ωB97M-V/SMD//B3LYP-D4 gives the second transition state in the aqueous oxidation of the Si-H bond of Si(SiH3)(OH)2-H (a cluster model of silicon) by H2SO5 (3 further explicit waters, etchant at 1 mol/L, its parts already together, multistep oxidation; at this point: H-O forms, Si-H breaks, O-O breaks and 2 H transfers) a Wiberg bond order between the central Si and the leaving H of 0.59, an IAO partial charge of the central Si of 1.26 e and an IAO atomic charge on the departing H atom of -0.15 e.